| crystal | case | theory | remark | initial-state contribution to the Ga 1s binding energy shift from the average over Ga atoms in the defect-free film [eV] | initial-state Ga 1s core-level binding energy shift relative to the same atom in the defect-free structure [eV] |
|---|---|---|---|---|---|
| InGaZnO4 (amorphous, quench rate = 270 K/ps) | Ga atom (bonded to 5 O; 3.14 Å from the defect) at interstitial H (charge +1; as a hydroxyl; nearest metals Ga at 2.4 Å, Zn at 2.6 Å, Ga at 2.6 Å, In at 2.7 Å and In at 2.7 Å) | r2SCAN | not checked against measurements; a learned potential made the glass; without the cell's charged background, about 0.2 eV higher per unit of positive charge; with the core hole its sign may differ | 0.31 | 0.14 |